a 6-atom Ni cluster on W(110), with half a layer of O in threefold hollows (2×1), lowest heaped or upright form by r2SCAN+rVV10 => shortest Ni-Ni bond length in the cluster 2.26 Å, nearest-neighbour distance to surface O 1.92 Å, net atomic charge summed over the cluster, Bader method 0.07 e, net Hirshfeld spin moment of the cluster 3.1 Bohr magnetons, adhesion energy of the cluster to the support, without cluster relaxation energy (positive = attractive) 10.78 eV